DFT results

Cd₂HgSeTe₂ (space group #5), As_Te, 1 out of 8
functional: r²SCAN
cell parameter a: 7.584 Å
unit cell dimension b: 4.462 Å
lattice parameter c: 10.27 Å
average distance from the dopant site to its 4 nearest neighbors: 2.659 Å
relative change in mean atomic volume: -2.605 %